Simulation summary

[PBEsol] AuTaZn2 (Cmmm): average DOS within approximately ±0.4 eV of the Fermi level = 0.370 states/eV per atom, G_VRH = 54.02 GPa, VRH Young's modulus = 145.6 GPa, Poisson's ratio (Voigt–Reuss–Hill average) = 0.347, aggregate compressional wave velocity VP = 4.106 km/s, vt (polycrystal) = 1.986 km/s